First-principles data

Q: What does SCAN give for the calcium lead telluride CaPb4Te5 (No. 87)?
A: The calculated smallest direct gap is 1.402 eV.